Ti2TaNbC4 in P4mm, (110)-oriented surface, 4.4 Å slab / r²SCAN / mean distance to the nearest neighbour: 2.125 Å / distance between the film's outermost nuclei: 2.276 Å / shortest distance between two atoms: 2.112 Å
Hf4AuZnC2 in P-6m2, B at the C position (B_C), sublattice concentration 1/8 / v2-sregTM / density of states within about 0.4 eV of the Fermi level: 0.620 states/eV per atom
Ti3Ru2 in P4/mmm, (101)-oriented surface, 9.0 Å slab / HSEsol / computed band gap: 0.0 eV
ScAu, (110) film, about 14 Å thick, with Ti for the outermost Sc / r²SCAN / work function: 3.9 eV